DFT results

With r2SCAN+rVV10 on r2SCAN geometries, we obtain for an extra Cu atom in amorphous TeO2 (charge 0, mean over cells' lowest sites) (remark: not checked against measurements; a learned potential made the glass) a solution energy with bulk copper as the reference state of 0.83 eV and an insertion energy relative to an isolated Cu atom of -3.30 eV.

With r2SCAN+rVV10, we obtain for a free-standing (11-20) film of 12 cation layers cut from wurtzite (P63mc) AlN (bare) (remark: not checked against measurements) a mean nearest-neighbor cation–anion distance in cation layer 1 from the surface (two-face average) of 1.807 Å, a mean nearest-neighbor cation–anion distance in cation layer 2 from the surface (two-face average) of 1.883 Å, a mean nearest-neighbor cation–anion distance in cation layer 3 from the surface (two-face average) of 1.893 Å, a mean nearest-neighbor cation–anion distance in cation layer 4 from the surface (two-face average) of 1.887 Å, a mean nearest-neighbor cation–anion distance in cation layer 5 from the surface (two-face average) of 1.888 Å and a mean nearest-neighbor cation–anion distance in cation layer 6 from the surface (two-face average) of 1.888 Å.

Calculations on an O atom (bonded to 3 In; 3.07 Å from the defect) at an O vacancy (charge +2; the missing O was bonded to 2 In and 2 Zn; nearest metals In at 2.0 Å, Zn at 2.5 Å, In at 2.6 Å, Zn at 3.1 Å and Zn at 3.3 Å) in InGaZnO4 (amorphous, low density, 5.53 g/cm³) with LAK on r2SCAN geometries (remark: such values missed their lab check; a learned potential made the glass; includes a lasting rearrangement of the glass) yield a nuclear quadrupole coupling constant C_Q of ¹⁷O of 4.51 MHz.

Calculations on an oxygen self-interstitial adjacent to a carbon dopant on a silicon site in α-quartz silica (charge +1, spin 1/2, about C1 symmetry) with HSE06 yield a total spin-up minus spin-down population of the C atoms of 0.00 electrons, a total spin-up minus spin-down population of the O atoms of 1.00 electrons and a total spin-up minus spin-down population of the Si atoms of 0.00 electrons.

With RPBE//rev-vdW-DF2, we obtain for F loss from RuF4* to give RuF3* and F* on the Al-terminated (100) facet of RuAl already carrying 4.7 I adatoms per nm² (1.07 nm² cell) (remark: the layer rearranges into a higher form than its reference, and a lower one may exist) an activation energy from the adsorbed reactant of 0.78 eV, a reverse activation energy relative to the separately adsorbed products of 1.82 eV and a transition-state energy relative to that on the clean surface, both referenced to the gas phase of 2.38 eV.

Calculations on an interstitial oxygen atom adjacent to a monovacancy in diamond cubic silicon (charge +1, spin 1/2, about C2v symmetry, nucleus: Si with 4 Si at 2.35 to 2.37 Å, 3.63 Å from the atom with the most spin, mean of 4 alike) with PBEsol on HSE06 geometries (remark: another electronic state than HSE06's; the isotropic part lacks core polarization) yield a ²⁹Si isotropic hf coupling (Axx + Ayy + Azz)/3 of -3.97 MHz and a ²⁹Si dipolar hyperfine coupling T (A∥ = a_iso + 2T) of -1.25 MHz.

Calculations on MoCl5 adsorbed on a full inhibitor layer of 1,3-dimethylimidazol-2-ylidene (bound by IMe → C5H7N2* + ½ H2; 2.6 per nm²) on clean Mo(110) surface (1.54 nm² cell) with optB88-vdW//r2SCAN+rVV10 (remark: not checked against measurements) yield a molecular adsorption energy (negative if bound) of -3.02 eV.

With harmonic transition-state theory on rev-vdW-DF2, we obtain for the reaction Rh(acac)3* → Rh(CH3C(O)CHC(CH2)O)(acac)2* + H* on Rh(111) precovered with 0.6 acac per nm² (1.57 nm² cell, acac: acetylacetonate) (remark: this method missed its lab check on clean surfaces' barriers; may be too fast, as any rise to the separated fragments isn't counted) a log10(k1/s⁻¹), forward step, T = 200 °C of 10.1, a log10(k1/s⁻¹), forward step, T = 300 °C of 10.6 and a log10(k1/s⁻¹), forward step, T = 400 °C of 11.0.

Calculations on the reactant-side complex (gas-phase protolysis, AlF3 + HCl → AlClF2 + HF) (singlet) with ωB97X-D3(BJ) yield an interatomic distance R(Al-F) for the bond cleaved during the reaction of 1.66 Å, an aluminum-fluorine bond order from Mayer analysis for the bond that the reaction breaks of 1.07, an interatomic distance R(H-Cl) for the bond cleaved during the reaction of 1.29 Å, a hydrogen-chlorine bond order from Mayer analysis for the bond that the reaction breaks of 0.93, a d(Al–Cl) for the bond formed by the reaction of 2.46 Å and a MBO(Al–Cl) for the bond formed during the reaction of 0.42.

Calculations on an In atom (bonded to 5 O; 3.61 Å from the defect) at interstitial H (charge +1; as a hydroxyl; nearest metals Ga at 2.5 Å, Zn at 2.6 Å, In at 2.7 Å, In at 2.9 Å and In at 3.1 Å) in amorphous phase of In-Ga-Zn-O with 3:1:1 cation stoichiometry with r2SCAN (remark: not checked against measurements; a learned potential made the glass; without the cell's charged background, about 0.2 eV higher per unit of positive charge; with the core hole its sign may differ) yield an initial-state In 1s core-level binding energy shift relative to the In average in the defect-free film of 0.35 eV and a change in the atom's initial-state In 1s binding energy on introducing the defect of 0.01 eV.

With transition-state theory on rev-vdW-DF2//r2SCAN+rVV10, we obtain for the reaction Hf(OtBu)4 → C16H35HfO4* + H* (by C-H scission; Hf(OtBu)4 = tetrakis(tert-butoxo)hafnium) on clean Ru(0001) surface (1.57 nm² cell, gas at 10 Pa) (remark: this method missed its lab check on sticking probabilities; assumes that the H is carried off; with estimated vibrations) a log10 of the site-normalized net reaction rate in s⁻¹ at 150 °C, with competing channels neglected of 4.1, a log10 of the site-normalized net reaction rate in s⁻¹ at 250 °C, with competing channels neglected of 4.0, a log10 of the site-normalized net reaction rate in s⁻¹ at 350 °C, with competing channels neglected of 4.0 and a log10 of the site-normalized net reaction rate in s⁻¹ at 450 °C, with competing channels neglected of 4.0.

With PBEsol, we obtain for polar orthorhombic (Pca21) ZrO2 with Dy on 12.5% of the cation sites and compensating vacancies on 3.12% of the O sites (stress-free, one quasi-random Zr28Dy4O62 cell) (remark: a more distorted form of the stress-free polar phase is lower) a mean strain-clamped static permittivity, electronic plus ionic of 26.9, a static k value along the long a-axis at fixed strain of 21.8, a low-frequency dielectric constant along [010], clamped cell of 27.2 and a κ along the polar axis c (static, fixed strain) of 31.7.

With RPBE, we obtain for C at the Σ19 (331)[1-10] symmetric tilt grain boundary in fcc Cu (one solute atom per 1.11 nm²) (remark: only its sign in r2SCAN was checked against measurements) a Rice-Wang strengthening energy per solute atom (positive = strengthening, negative = embrittling), solute in its most stable site on either fracture surface of 0.21 eV.

Calculations on the gas-phase dissociative ionization e⁻ + Ir(C5Me5) → Ir⁺ + C5Me5 + 2 e⁻ with r2SCAN-D4//ωB97X-D3(BJ) (remark: not checked against measurements; a ground state's spin is unsure) yield a thermochemical threshold at 0 K of 12.05 eV.

Calculations on Ga on Si's site in α-MoSi2 in I4/mmm with r2SCAN (remark: not checked against measurements) yield a P_min, lowest principal value of the elastic dipole tensor Pij (P > 0 for expansion) of 1.0 eV, an intermediate eigenvalue of the elastic dipole tensor (positive for lattice expansion) of 1.0 eV and a maximum eigenvalue of the elastic dipole tensor Pij (positive = expansive) of 8.0 eV.

Calculations on Al5W in P6_322, no. 182 (0.2 at.% excess Al) with RPBE + dilute-defect thermodynamics (remark: the same calculation in r2SCAN missed its lab check on diffusion in compounds; a lower path may exist; may depend on the cell's size) yield an effective activation energy of W interstitial diffusion along the c axis at 300 °C (formation + migration) of 7.87 eV.

With RPBE//rev-vdW-DF2, we obtain for the TaN(10-11) surface reaction TaF4* → TaF3* + F* (ε phase, N-terminated slab) (remark: this method puts whole depositions too far uphill) a surface reaction energy ΔE, each adsorbate in its own cell of -0.64 eV.

Calculations on an O atom (bonded to 1 In and 3 Zn; 3.35 Å from the defect) at interstitial H (charge +1; as a hydroxyl; nearest metals In at 2.3 Å, Zn at 2.5 Å, In at 2.6 Å, Zn at 3.0 Å and In at 3.1 Å) in amorphous In-Ga-Zn oxide (In:Ga:Zn = 2:1:3) with HSE06 on r2SCAN geometries (remark: such values missed their lab check; a learned potential made the glass) yield a nuclear quadrupole coupling constant C_Q of ¹⁷O of -2.37 MHz.

Calculations on an osmium dopant on a hafnium site in m-hafnium oxide (net spin 3 μB at charge +1 and 2 μB at charge 0) with HSE06 (remark: such values missed their lab check) yield an emission bandwidth at 0 K for electron capture by a center of charge +1 of 0.51 eV.

With LAK on r2SCAN geometries, we obtain for an O atom (bonded to 2 Ga and 2 Zn; to 2 Ga and 1 Zn without the defect; 3.42 Å from the defect) at an O vacancy holding two H (charge +2; as one H on metal and a hydroxyl; the missing O was bonded to 2 Ga and 2 Zn; nearest metals Ga at 1.8 Å, Zn at 2.2 Å, Ga at 2.3 Å, Zn at 2.5 Å and Ga at 3.2 Å) in Ga-Zn-O in the amorphous phase (Ga:Zn at. ratio 5:1) (remark: such values missed their lab check; a learned potential made the glass) a nuclear quadrupole coupling constant C_Q of ¹⁷O of -2.67 MHz.

Calculations on the reaction Ir(MeCp)(chd)* → Ir(chd)* + (MeCp)* on Ir(111) precovered with 3.7 NH per nm² (1.61 nm² cell, chd: 1,3-cyclohexadiene) with RPBE//rev-vdW-DF2 (remark: the search may have missed a lower arrangement of the layer; any barrier to entering the layer is left out; DFT didn't follow the whole path) yield an apparent activation energy relative to the gas-phase reactant of 2.09 eV.

Calculations on a nickel dopant on a titanium site in cubic strontium titanate in Pm-3m, no. 221 with DD-RSH-CAM (remark: this charge state isn't settled) yield a nearest-neighbor Ni-O distance (charge state -4) of 2.04 Å and an off-center displacement of Ni (charge state -4) of 0.01 Å.

Calculations on the reaction Si-O + HCl → Si-Cl + H-O of one molecule with one Si-O bond in Si27C18O45H54 model of organosilicate glass (SiCOH) with a methyl-to-silicon ratio of 2:3 (at one 1.62 Å bond picked as typical, with the attacked Si bonded to 4 O, and the leaving O to 2 Si at an angle of 145° to the bond) with r2SCAN+rVV10 (remark: barely checked against measurements; the glass is a bond-switching model; probably about 0.2 eV too low, to judge by coupled cluster on molecules) yield a saddle-point energy (isolated molecule + pristine glass taken as zero) of 1.25 eV and an ETS − E(lowest state of the molecule beside the bond) of 1.65 eV.

Calculations on MgCp2 adsorbed on TiN(111), with a full layer of O in the places of the next N, and H on one O in three (coverage 1.08 per nm², intact) with r2SCAN+rVV10 (remark: an idealized termination) yield an adsorbate charge state from Bader charge analysis (net charge, electron gain negative) of 0.02 e and a Δφ upon adsorption of 0.13 eV.

With scalar-relativistic LDA, we obtain for a neutral As atom interacting with a neutral Sb atom in vacuum (lowest electronic state found, relative to the separate atoms) (remark: not checked against measurements) an interaction energy at a separation of 0.3 Å of 10049.8 eV, an interaction energy at a separation of 0.35 Å of 6791.0 eV, an interaction energy at a separation of 0.4 Å of 4798.2 eV, an interaction energy at a separation of 0.45 Å of 3379.4 eV, an interaction energy at a separation of 0.5 Å of 2426.9 eV and an interaction energy at a separation of 0.6 Å of 1358.6 eV.

Calculations on polar orthorhombic (Pca21) HfO2 with Sr on 6.25% of the cation sites and compensating vacancies on 3.12% of the O sites (stress-free, one quasi-random Hf30Sr2O62 cell, uniform polarization reversal with oxygen crossing the cation planes, through Pbcm) with r2SCAN (remark: not checked against measurements) yield a polarization switching barrier of 152.3 meV per formula unit, an E_reversed − E_initial (dopants fixed in place) of 0.0 meV per formula unit and a spontaneous polarisation along c, taken as half the switched charge of 64.4 μC/cm2.

With r2SCAN-D4/SMD//B3LYP-D4 with no outer waters and a literature proton hydration energy, we obtain for the aqueous-phase reaction CdF2(H2O)4 → CdF2(OH)(H2O)⁻ + 2 H2O + H⁺ (remark: the same calculation in ωB97M-V/SMD missed its lab check; the method's mean absolute error on like measurements is 4.0 log units) a negative base-10 logarithm of the acid dissociation constant at 25 °C of 12.0.

Calculations on the gas-phase formation of NbHBr4 and SiH3SiH2Br from NbBr5 and Si2H6 via ligand exchange with transition-state theory with Eckart tunneling on PBE0-D3(BJ)//ωB97X-D3(BJ) (remark: not checked against measurements) yield a log₁₀ of the rate coefficient in cm³ molecule⁻¹ s⁻¹ at 100 °C in the high-pressure limit of -22.2, a log₁₀ of the rate coefficient in cm³ molecule⁻¹ s⁻¹ at 200 °C in the high-pressure limit of -20.6, a log₁₀ of the rate coefficient in cm³ molecule⁻¹ s⁻¹ at 300 °C in the high-pressure limit of -19.6 and a log₁₀ of the rate coefficient in cm³ molecule⁻¹ s⁻¹ at 400 °C in the high-pressure limit of -18.8.

With transition-state theory on optB88-vdW//r2SCAN+rVV10, we obtain for the reaction [S]* + Mo(PhEt)2 → [S]Mo(PhEt)* + PhEt (Mo(PhEt)2 = bis(ethylbenzene)molybdenum) at a full inhibitor layer of butanethiol (bound by BuSH → C4H9* + S* + ½ H2; 2.7 per nm²) on clean W(110) surface (1.48 nm² cell, gas at 10 Pa) (remark: not checked against measurements; a structure isn't fully relaxed; from a constrained structure, not a true saddle; with estimated vibrations) a log10 of the site-normalized net reaction rate in s⁻¹ at 150 °C, with competing channels neglected of -15.0, a log10 of the site-normalized net reaction rate in s⁻¹ at 250 °C, with competing channels neglected of -12.7 and a log10 of the site-normalized net reaction rate in s⁻¹ at 350 °C, with competing channels neglected of -11.1.

Calculations on non-defect Zn-O bond near the interface of a-InGaZnO4 covered by a-SiO2 (0.6 Å into the amorphous SiO2 from interface 1, total charge 0, reaction: Zn-O + H2O → Zn-OH + H-O) with HSE06 + transition-state theory with a kT/h prefactor (remark: one path at one site in one model; the bonds that change differ from those named; not checked against measurements) yield a decadic logarithm of the forward rate constant in 1/s, corrected for zero-point energy, at 125 °C of -13.1, a decadic logarithm of the forward rate constant in 1/s, corrected for zero-point energy, at 400 °C of -2.2, a log10 k_−1 (k_−1 in s⁻¹, reverse step, ZPE-corrected) at 125 °C of 10.1 and a log10 k_−1 (k_−1 in s⁻¹, reverse step, ZPE-corrected) at 400 °C of 11.5.

Calculations on the gas-phase protolysis AlH(CH3)2 + HCl → Al(CH3)2Cl + H2 with ωB97M-V//ωB97X-D3(BJ) yield an enthalpy of reaction at 298 K of -160.2 kJ/mol, a ΔG_rxn (100 °C, 1 bar) of -151.2 kJ/mol, a ΔG_rxn (200 °C, 1 bar) of -149.0 kJ/mol, a ΔG_rxn (300 °C, 1 bar) of -146.9 kJ/mol and a ΔG_rxn (400 °C, 1 bar) of -145.0 kJ/mol.

With ωB97M-V/C-PCM//B3LYP-D4, we obtain for aqueous H2O2/F⁻ oxidation of the Ge-Si bond in a Ge(SiH3)(OH)2-SiH3 cluster representing SiGe (3 further explicit waters, etchant at 1 mol/L, its parts already together, multistep oxidation) (remark: this method missed its lab check) a Gibbs energy of the fourth transition state relative to the separated reactants (Ge-O forms, O-O breaks and 2 H transfers, 25 °C) of 61.1 kJ/mol and a ΔG of the product complex vs. separated reactants (25 °C) of -453.5 kJ/mol.